Calculated properties

AlN(10-10), with one NH2 on each top Al and one H on each top N, reaction N-H* + Ti(NMe2)4 → N-Ti(NMe2)3* + HNMe2 (first ligand exchange), 0.93 nm² cell
functional: rev-vdW-DF2//r2SCAN+rVV10
remark: not checked against measurements; other bonds change too
E_rxn (non-interacting reactants to non-interacting products): 0.59 eV
reaction energy from isolated reactants to adsorbed products (before desorption): -0.17 eV
volatile by-product desorption energy: 0.76 eV

single oxygen vacancy near the interface between (100)-oriented orthorhombic HfO2 and the amorphous Al2O3 beneath it, distance into orthorhombic HfO2 from interface 1: 5.9 Å, site with 3 Hf bonds
functional: DFT-HSE06
remark: one site in one model; the defect moves or rebonds away from this site
M_tot (spin) for charge state +2: 0.00 Bohr magnetons
d(Hf–Hf), shortest across the vacancy in the +2 charge state: 3.40 angstrom

amorphous In-Ga-Zn-O (In:Ga:Zn = 5:1:6), In atom (bonded to 6 O at 2.09 to 2.26 Å), no defects, quench #7
functional: r2SCAN with semicore states
remark: such values missed their lab check, which had only other elements; a learned potential made the glass
QCC C_Q for In-115: 132 MHz

transition state of the gas-phase ligand exchange PtH(MeCp)(CH3)2 + AlH3 → PtH2(MeCp)(CH3) + AlH2(CH3), singlet pathway, elementary step 2 of 2
functional: ωB97X-D3(BJ)
imaginary frequency magnitude: 112 cm^-1
length of the additional Pt-Al bond between the two reactants: 2.62 angstrom
Pt–Al Mayer BO (additional inter-reactant bond): 0.32
sum of Hirshfeld charges on the atoms of the first reactant: 0.14 e

(101) facet of anatase TiO2, fluorinated with 10.3 F per nm², top Ti atom (originally bonded to 4 O and 2 F) carrying 4 NMe2 (the surface has 4 F fewer), simulation cell with a 1.16 nm² cross-section parallel to the surface
functional: r2SCAN+rVV10
remark: a state may be metastable
Bader partial charge on the titanium atom: 2.13 e
summed ligand Bader charge: -1.58 e
outward displacement Δz of the titanium atom: 1.98 angstrom
minimum Ti-surface bond length: 2.24 angstrom
remaining surface coordination of the Ti atom, ligands excluded: 2

F_O in amorphous In-Ga-Zn-O (In:Ga:Zn = 1:3:6), avg. over sites
functional: DFT-HSE06
remark: a learned potential made the glass; not checked against measurements; some of the neutral vacancies are shallow in r2SCAN, and may ionise in a larger cell
Fermi level, counted upwards from the conduction band minimum, at which the ion takes two electrons and parts into a neutral O vacancy and a distant ion (charge +1): 0.31 eV

wurtzite Al0.67Sc0.33N(0001) capacitor with short-circuited Pd(110) electrodes, single-domain ordered-alloy slab with 8 cation planes, minority cations forming zigzag chains, fcc palladium strained to fit the slab, atomically abrupt interfaces
functional: RPBE on r2SCAN+rVV10 geometries
remark: the same calculation in HSE06 missed its lab check; the electrode is strained by up to 5.6%; an electrode reconstructed
n-type Schottky barrier with polarisation pointing away from the interface: 1.97 eV
electron Schottky barrier height with polarization pointing toward the interface: 1.25 eV
hole injection barrier at the electrode from which the polarization points away: 0.73 eV
hole SBH at the interface on the head side of the polarization vector: 1.45 eV

magnesium oxide (MgO), (Ti_Mg–H_i) defect complex, minimum-energy configuration at every charge state
functional: DD-r2SCAN
remark: not checked against measurements
V_rel (q = 0): 8.2 Å³

O_i point defect near the interface of a-SiO2 on a-InGaZnO4, host a-InGaZnO4, depth from interface 1: 3.7 Å, bonded neighbors: 1 O at q = +2, 2 Ga and 1 In at q = -2, Fermi level: VBM of a-InGaZnO4, reservoir: O2 molecules
functional: DFT-r2SCAN
remark: one site in one model; includes a wider rearrangement of the stack; its depth differs with its charge; not checked against measurements
formation energy, charge state +1: 0.86 eV

monoclinic ZrO2 (P21/c), Ge on Zr's site next to interstitial O, charge +1, spin 1/2, about C1 symmetry, nucleus: Zr with 8 O at 2.07 to 2.83 Å, 2.21 Å from the atom with the most spin
functional: DFT-HSE06
remark: the isotropic part lacks core polarization
Zr-91 spin-dipolar hyperfine constant A_dip (A∥ = A_iso + 2A_dip): -1.30 MHz

α-cristobalite SiO2(101) with 4.9 single silanols per nm², band of the Si-O stretch of OH bonded to Si (the lower in wavenumber of 2 such; 2 modes per cell) at the reacting site after the step O-Ru(C5H5)(CO)2* + H2O → O-Ru(OH)(CO)2* + CpH (earlier: RuCpEt(CO)2 binds at O-H and loses Et as C2H6), 1.6 nm² cell
functional: DFT-PBEsol
remark: the product may have lower forms
average length of the stretching bonds: 1.636 angstrom

the aqueous cleavage of the Hf-O bond of Hf(OH)F2-OHf(OH)3 (a cluster model of HfO2) by OH⁻, 3 further explicit waters, etchant at 1 mol/L, hydrolysis
functional: ωB97M-V/SMD//B3LYP-D4
remark: this method missed its lab check; includes the metal's uptake of water; the metal may hold too few waters; forms with a further bridge, which can be much lower, were left out
ΔG(separated reactants → reactant complex) at 25 °C: -178.3 kJ mol⁻¹
Gibbs energy of activation Δ‡G from separated reactants (hafnium–oxygen bond cleavage, T = 25 °C): -113.4 kJ mol⁻¹
free energy of the product complex with respect to the isolated reactants at 25 °C: -125.4 kJ mol⁻¹